Computed values

WC run on Li1 Mg2 N1 S1 in P4/mmm, No. 123 finished: volume = 14 Å3/atom